- Ta2O5 (space group Cmmm), (010) surface, 6.5 Å film: GGA-PBE ionization energy 5.58 eV
- GaS (space group R-3m, #166), 2D form, 4 layers: r²SCAN+rVV10 ionization energy 5.93 eV; vs experimental value: GaS (P63/mmc): ionisation energy 6.5 eV
- CuPt-ordered Ga2PAs (space group R3m), (11-20) surface, 6.0 Å film: GGA-PBE ionization energy 5.19 eV
- HfTi2Si3C6 (space group Cm), (010) surface, 4.8 Å film: GGA-PBE ionization energy 4.19 eV
- ZnCdCl2Br2 (space group Cm, #8), 2D form, 1 layer: PBE0@PBE ionization energy 8.44 eV
- MgO, (001) film, about 8 Å thick: LDA+U ionization energy 5.57 eV
- (11-20)-oriented Al2BAs3 surface (space group P3m1, #156), 5.8 Å film: GGA-PBE ionization energy 4.57 eV
- (010)-oriented InI surface (space group Cmcm, #63), 6.2 Å film: GGA-PBEsol ionization energy 4.62 eV